First-principles data

r2SCAN predicts that the Σ27 (115)[1-10] symmetric tilt grain boundary in bcc Ta (remark: not checked against measurements) has a work of cohesion of the perfect crystal across the grain-boundary planes of 5.79 J/m^2.